Q: What does RPBE//rev-vdW-DF2 give for the reaction W((CH3)3CN)(N(CH3)2)* → W(N(CH3)2)* + (CH3)3CN* on Si-terminated tetragonal WSi2(112) (remark: this method puts whole depositions too far uphill)?
A: The reaction energy (each species adsorbed separately) is 0.41 eV.

Q: What does ωB97M-V//r²SCAN+rVV10 give for the ligand transfer O* + SF4 → O-SF3* + F*, which hands F to a top Ti atom (originally bonded to 5 O) on pristine (101) facet of anatase TiO2 (lateral cell area of 1.55 nm²) (remark: not checked against measurements)?
A: The reaction energy (from the separated reactants to the product) is -1.03 eV and the reaction energy (from the separated reactants to the product, at the best site found) is -1.14 eV.

Task: estimate the RPBE//rev-vdW-DF2 result for the reaction Me-amd* + HCOOH* → HMe-amd* + HCOO* on Ru(10-11) (HMe-amd: N,N'-dimethylacetamidine, Me-amd: N,N'-dimethylacetamidinate) (remark: not checked against measurements).
Answer: reaction energy (each species adsorbed separately) -0.96 eV

Q: What does rev-vdW-DF2//r²SCAN+rVV10 give for the reaction H* + H* → H2(g) (recombinative desorption) at two bonded surface atoms (Ga-H and P-H) on otherwise clean In0.5Ga0.5P(110) surface (1.36 nm² slab cell) (remark: not checked against measurements; one random arrangement of the alloy)?
A: The reaction energy (to the separated products) is 0.26 eV, the reaction energy (to the adsorbed products, before desorption) is 0.19 eV and the desorption energy of the gaseous product is 0.07 eV.

Task: estimate the r²SCAN+rVV10//rev-vdW-DF2 result for the reaction cyclo[CH(SiCl3)CHCHCHCH]* → cyclo[CH(SiCl2)CHCHCHCH]* + Cl* on Si-terminated C54-TiSi2(111) (remark: not checked against measurements).
Answer: reaction energy (each species adsorbed separately) -0.33 eV

Q: What does r²SCAN+rVV10//rev-vdW-DF2 give for BH2OC(CH3)(CHC(CH3)(O))* → BHOC(CH3)(CHC(CH3)(O))* + H* on Ni(111) (remark: not checked against measurements)?
A: The reaction energy (each species adsorbed separately) is -0.29 eV.

Q: What does rev-vdW-DF2//r²SCAN+rVV10 give for the etch step *Sr + *OH + HCl(g) → *Sr-Cl + H2O(g) (HCl turning OH into H2O, with its Cl going to Sr) on hydroxylated tetragonal SrTiO3(001), SrO-ended, with 3.3 OH that bridge two Sr and 3.3 lattice OH per nm² (lateral cell area of 1.21 nm²) (remark: not checked against measurements; the surface is metastable, as it has a lower form)?
A: The reaction energy (from the separated reactants to the separated products) is -0.45 eV, the reaction energy (from the separated reactants to the separated products, at the best site found) is -1.02 eV and the reaction energy (from the separated reactants to the adsorbed products, before desorption) is -1.57 eV.

Q: What does optB88-vdW//r²SCAN+rVV10 give for the reaction [CH3O3S]* + HfCp(NMe2)3 → NMe2* + [CH3O3S]Hf(C5H5)(NMe2)2* (HfCp(NMe2)3 = (cyclopentadienyl)tris(dimethylamido)hafnium) at a full inhibitor layer of methanesulfonic acid (bound by MeSO3H → CH3SO3* + ½ H2; 5.4 per nm²), less one molecule per cell, on Cu(111) (clean surface) (lateral cell area: 1.48 nm²) (remark: not checked against measurements; the reference layer relaxed to a lower form)?
A: The reaction energy (from the separated reactants to the adsorbed products) is -0.71 eV.

Task: estimate the r²SCAN+rVV10 result for the reaction H(g) + CH3* → CH4(g) (abstraction by a radical) at a surface C atom at a step's edge on 4H-SiC(0001) with single-bilayer steps and hydrogen passivation everywhere but the reaction site (H adsorbed on a neighbouring C atom, 2.62 nm² slab cell) (remark: not checked against measurements).
Answer: reaction energy (from the separated reactants to the separated products) -1.48 eV

Q: What does optB88-vdW//rev-vdW-DF2 give for the splitting of surface-bound Mo(NH)(CO) into surface-bound MoN(CO) and one hydrogen adatom on the (001) face of beta-Mo2N terminated by molybdenum and nitrogen (remark: this method puts whole depositions too far uphill)?
A: The reaction energy (each species adsorbed separately) is 0.25 eV.

Task: estimate the r²SCAN+rVV10 result for the etch step Cl2(g) → 2 Cl (each on 3 Co) (Cl2 breaking its Cl-Cl bond) on clean Co(0001) slab (lateral cell area of 0.84 nm²) (remark: not checked against measurements).
Answer: reaction energy (from the separated reactants to the product) -5.27 eV

Task: estimate the RPBE//rev-vdW-DF2 result for the surface reaction H2O_ads → OH_ads + H_ads on Mo(110) with 15.2 × 10¹⁴ cm⁻² of preadsorbed O (simulation cell of 1.12 nm² in the surface plane) (remark: not checked against measurements; the surface itself rearranges).
Answer: reaction energy (each species adsorbed separately) 0.99 eV